Calculations on rhombohedral CaLa2HfO6 (R3) with r²SCAN yield a largest longitudinal e of 2.21 C/m², a largest longitudinal d of 19.0 pC/N, a largest shear d of 15.3 pC/N, a size of hydrostatic d of 16.0 pC/N, a largest longitudinal g of 78.3 mV m/N and a largest thickness coupling k2 of 15.9 %.
With r²SCAN, we obtain for tetragonal BeZnSn2As4 (I-4) a largest longitudinal e of 0.09 C/m², a largest longitudinal d of 0.9 pC/N, a largest shear d of 1.6 pC/N, a size of hydrostatic d of 0.0 pC/N, a largest longitudinal g of 6.9 mV m/N and a largest thickness coupling k2 of 0.0 %.